With DFT-HSE06, we obtain for the N_Ge–B_Ge center in diamond-cubic Ge (C_3v configuration in the 0 charge state, lattice constants fixed at measured values) a mean N–Ge distance over 3 neighbors of the defect N atom in a 64-site cell with one k-point of 1.953 angstrom and a mean B–Ge distance over 3 neighbors of the defect B atom in a 64-site cell with one k-point of 2.081 angstrom.